Calculated properties

[BEEF-vdW on rev-vdW-DF2 geometries] bare Cu(111), ordered monolayer of the phosphonic acid C8H19O3P (R-PO(OH)2 → RPO3* + H2, R = octyl) (remark: this kind of calculation missed its lab check; at one density or more, includes a rearrangement of the surface): packing density with the lowest energy per molecule among 3.64, 4.55 and 5.21 = 4.55 molecules/nm²
[BEEF-vdW on rev-vdW-DF2 geometries] unmodified HfO2(001) in the monoclinic phase, ordered monolayer of the amine C4H11N (R-NH2 → RNH2*, R = butyl) (remark: this kind of calculation missed its lab check; at one density or more, includes a rearrangement of the surface): most favorable packing density by energy per molecule (2.53 or 3.79) = 2.53 molecules/nm²
[r2SCAN+rVV10 on rev-vdW-DF2 geometries] α-quartz SiO2(0001) with 9.7 geminal silanols per nm², ordered monolayer of the silanetriol C11H26O4Si (O-H* + R-Si(OH)3 → O-Si(OH)2R* + H2O, R = 11-hydroxyundecyl) (remark: this kind of calculation missed its lab check; the silanes aren't cross-linked; at one density or more, includes a rearrangement of the surface): most favorable packing density by energy per molecule (3.25 or 4.87) = 4.87 molecules/nm²
[optB88-vdW on rev-vdW-DF2 geometries] bare α-Al2O3(0001), ordered monolayer of the thiol C10H5F17S (R-SH → RS* + H*, R = 1H,1H,2H,2H-perfluorodecyl, H* on a surface anion) (remark: this kind of calculation missed its lab check; at one density or more, a surface atom has sunk, which raises the work function, and another form may be as low): packing density with the lowest energy per molecule among 2.04, 2.56 and 3.41 = 2.04 molecules/nm²
[BEEF-vdW on rev-vdW-DF2 geometries] bare anatase TiO2(101) slab, ordered monolayer of the phosphonic acid C8H19O3P (R-PO(OH)2 → RPO3H* + H*, R = octyl, H* on a surface anion) (remark: this kind of calculation missed its lab check; at one density or more, protons moved, so the layer isn't quite the equation's product): packing density with the lowest energy per molecule among 2.58, 3.45 and 5.17 = 2.58 molecules/nm²
[r2SCAN+rVV10 on rev-vdW-DF2 geometries] bare W(110), ordered monolayer of the thiol C11H24S (R-SH → RS* + ½ H2, R = undecyl) (remark: this kind of calculation missed its lab check): packing density with the lowest energy per molecule among 3.54, 4.04 and 4.72 = 3.54 molecules/nm²
[BEEF-vdW on rev-vdW-DF2 geometries] Ru(0001) (clean surface), ordered monolayer of the thiol C11H24S (R-SH → RS* + ½ H2, R = undecyl) (remark: this kind of calculation missed its lab check): packing density with the lowest energy per molecule among 3.97, 4.54 and 5.29 = 5.29 molecules/nm²